DFT results

When Sc₅AsTe₅ in C2/m is calculated with HSE06, the calculated bandgap energy is 0.00 eV.
When Tl₃Ac₂UTe₆ in C2/m is calculated with r²SCAN+rVV10 shifted to the HSE06 gap, the index of refraction at 589 nm along a principal axis tilted 21° from a is 2.92, the index of refraction at 23° to the b-axis for a wavelength of 589 nm is 2.99 and the refractive index (589 nm, 15° from c) is 2.99.